## HgGe2O5 in P-1
MACE-MPA-0+D3(BJ) (machine-learned potential) results
Hill shear modulus: 46.57 GPa
Hill-averaged Young's modulus: 122.8 GPa
VRH Poisson's ratio: 0.318
speed of sound (longitudinal, polycrystalline): 4.878 km/s
polycrystalline shear wave velocity: 2.519 km/s
Debye characteristic temperature from elastic data: 366.3 K

## orthorhombic Cr2OSBr2 in Pmmn, under an applied pressure of 1.5 GPa
HSE results
calculated electronic band gap: 2.1 eV

## orthorhombic ordered ScCo2Mg0.5Zn0.5 in Amm2
r²SCAN results
remark: doubtful: it includes the strain energy of another functional's geometry
E_f: 0.0 eV per atom

## Ge6SiC in P3m1
TPSS results
density of states N(E) averaged over approximately E_F ± 0.2 eV: 0.086 states/eV per atom

## rhombohedral WPtS4 in R-3m, constrained to the PtWSe4 lattice
rev-vdW-DF2 results
density of states N(E) averaged over approximately E_F ± 0.2 eV: 0.264 states/eV per atom

## rock-salt YTe in Fm-3m
HSE results
remark: without LO-TO splitting
highest phonon wavenumber at q = 0 (without LO–TO splitting): 174 cm^-1

## hexagonal MoC in P6_3/mmc
PET-OMat-S (machine-learned potential) results
E_f: 0.0 eV per atom
experiment: MoC (phase not stated): formation enthalpy -28.5 kJ/mol, or -0.148 eV/atom (298.15 K)

## La2HfRh4Ge3 in P-4m2
GGA-PBEsol results
density of states N(E) averaged over approximately E_F ± 0.2 eV: 0.510 states/eV per atom

## SrCaPd2Al4Si2 in C2, +2.4% biaxial strain in the (100) plane
AM05 results
density of states N(E) averaged over approximately E_F ± 0.2 eV: 0.294 states/eV per atom

## scheelite VScO4, uniaxial strain ε = -0.8% along [110]
r²SCAN results
elastic strain energy: 0.211 meV/atom
longitudinal stress in uniaxial tension (+) or compression (−): -0.737 GPa

## monoclinic Co2Ta in C2/m
r²SCAN results
remark: doubtful: it relaxed to a cell whose proportions differ from the given one's by over 8%
net magnetic moment μ: 0.5 μ_B/atom

## tetragonal Al2CuO4 in P-42m
MACE-MPA-0 (machine-learned potential) results
C44: 51.53 GPa
VRH Poisson's ratio: 0.320

## CdHgZnS3 in P3m1
GW (G0W0@PBEsol) results
calculated electronic band gap: 1.0 eV

## orthorhombic CoMnTi4 in Cmmm
r²SCAN results
E_f: -0.1 eV per atom

## triclinic C26H26S2 in P-1
optB88-vdW results
calculated direct band gap: 2.430 eV

## RuNi3Ge2Si2 in Amm2, -1% uniaxial strain along [010]
r²SCAN results
longest Ge bond length in the first coordination shell: 2.778 Å
mean strain normal to the load axis: 0.463 %

## scheelite-type LuVO4 in I41/a, -2.4% biaxial strain in the (110) plane
GGA-PBEsol results
remark: doubtful
average electron effective mass: 2.28 m_e

## cubic WZnPb2O6 in Fm-3m
BLYP results
remark: doubtful: it includes the strain energy of another functional's geometry
E_f: -1.7 eV per atom

## trigonal ZnBe2BaB2O6F2 in P-3
HSE results
calculated direct band gap: 7.418 eV

## rhombohedral CoFe3Si4 in R3
HSE results
remark: doubtful: it includes the strain energy of another functional's geometry
E_f: -0.2 eV per atom

## orthorhombic ClF5 in Cmc2_1
GLLB-SC results
calculated electronic band gap: 6.4 eV

## trigonal Sn2PdPt3Y2 in P3m1
r²SCAN results
incompressibility: 134 GPa

## cubic MnKCl3, -1% (111) biaxial strain
G0W0+BSE results
binding energy of the first direct exciton: 1.172 eV
spectral position of the lowest-energy bright exciton: 5.624 eV
refractive index at 589 nm including excitonic effects: 1.715

## monoclinic Ta5Zr3Si8 in Pm
PET-MAD-S 1.6 (machine-learned potential) results
remark: without LO-TO splitting
highest phonon wavenumber at q = 0 (without LO–TO splitting): 470 cm^-1